DFT results

an O vacancy near the interface of amorphous Al2O3 on bixbyite In2O3(001), 1.9 Å into the amorphous Al2O3 from interface 1, at a site bonded to 3 Al; TASK (remark: one site in one model; shallow levels aren't counted; includes a wider rearrangement of the stack; a lower structure may be missing); energetically favoured charge state throughout the energy gap of In2O3 in the bixbyite structure: 2 e